Computed values

| Crystal | Space group | Case | Method | Remark | Result | experiment |
|---|---|---|---|---|---|---|
| Al6C3SeS2 | - | film, in (10-10) orientation,, ~10 Å thick ({11-20} of the parent hexagonal lattice), outermost Al replaced by In | PBEsol | - | computed bandgap energy 0.9 eV | - |
| Al2O3 | R-3 | (11-20) surface, 7.2 Å film | PBEsol | - | E_vac − E_CBM 3.7 eV | Al2O3 (phase not stated): electron affinity = 1.92 eV |
| YOI | P4/nmm | sheet, 2 layers | PBE+D3(BJ) | - | E_vac − E_CBM 2.8 eV | - |
| rock-salt SnTe | Fm-3m | - | PBEsol | - | unit-cell parameter a 6.276 angstrom; crystal density 6.620 g/cc; avg. NN distance r_NN 3.138 angstrom; smallest interatomic separation 3.138 angstrom | a = 6.328 Å, density = 6.45 g/cm³ (298 K) |
| Fe2SbAsS2 (010) | P-1 | thickness t = 10.8 Å | PBE | doubtful: it includes the strain energy of another functional's geometry | γ_surf 1.2 J/m^2 | - |
| Hf5Ge3 | P6_3/mcm | Al_Ge, Al doping level: 16.7% | optB88-vdW | - | electronic density of states near the Fermi level (within about 0.4 eV) 0.529 states/eV per atom | - |
| ZrVB4 | Immm | - | PBEsol | - | crystal density 5.720 g/cc; avg. NN distance r_NN 1.976 angstrom; unit-cell parameter a 3.080 angstrom; lattice parameter b 5.314 angstrom; c 6.576 angstrom; average bond length from Zr to its 12 closest atoms 2.425 angstrom | - |
| CoZnAsBr (11-20) | R3m | thickness t = 7.0 Å | PBEsol | - | γ_surf 0.2 J/m^2 | - |